Crystal & Symmetry & Case & Method & Result \\
\hline
TiVNb2O8 & No. 71 & - & PBEsol & calculated band gap 0.00 eV \\
ordered AgBr0.5I0.5 & No. 101 & - & rVV10 & formation energy from the elements -0.41 eV/atom \\
Ba6SnGeO2 & No. 225 & - & r²SCAN & max. Γ phonon freq. (computed cell) 304.7 cm⁻¹ \\
MgSnPAs & No. 24 & - & LDA & hole effective mass (harmonic mean over directions) 0.197 m_e \\
Sc4Zn3Al & No. 166 & - & r²SCAN & ab-plane electron-phonon resistivity at 300 K 26.63 μΩ-cm; c-axis electron-phonon resistivity at 300 K 26.75 μΩ-cm; electron-phonon coupling parameter 0.254; electronic MFP λe (T = 300 K) 6.117 nm \\
MoCoP & P-62m & - & MACE-MPA-0 (machine-learned potential) & elastic modulus C44 144.2 GPa; Hill-averaged Poisson ratio 0.323; isotropic aggregate VP 7.212 km/s; polycrystalline shear wave velocity 3.686 km/s; θD from the mean sound velocity 539.1 K \\
AgIn3P2Se2 & No. 115 & - & PET-OMAD-S (machine-learned potential) & formation energy from the elements -0.28 eV/atom \\
ordered In0.8Ga0.2As & No. 44 & - & r²SCAN & atomic volume 27.3 Å^3/atom \\
PbZn3Se2Te2 & No. 6 & - & r²SCAN & formation energy from the elements -0.56 eV/atom \\
Na2Li2SrP2 & No. 166 & - & r²SCAN & conduction-band effective mass 0.42 m_e \\
InGaAl2N4 & No. 121 & -2.4% equibiaxial strain in (001) & evGW0@r2SCAN & calculated smallest valence-to-conduction band gap at the same k-point 3.462 eV \\
MgLaCuGa & No. 216 & - & HSE06 & D(E) averaged from about 0.2 eV below to about 0.2 eV above EF 0.389 states/eV per atom; average band velocity magnitude at EF 6.820 10⁵ m/s; G_VRH 27.21 GPa; Young's modulus (Voigt–Reuss–Hill average) 70.79 GPa; elastic modulus C11 93.42 GPa; elastic modulus C12 42.04 GPa \\